Computed values

When Ta(CH3C(CH2)CH3)Br4 adsorbed on a (110)-oriented, aluminum-terminated Al3Ta substrate is calculated with rev-vdW-DF2, the closest Ta(ads)–Al(surf) contact is 2.81 Å, the shortest adsorbate-surface Ta-Ta bond length is 3.00 Å, the closest Br(ads)–Al(surf) contact is 2.43 Å, the closest C(ads)–Al(surf) contact is 2.06 Å, the length of the longest Ta-Br bond within the adsorbed species is 2.79 Å and the adsorbate Ta–C bond length is 2.40 Å.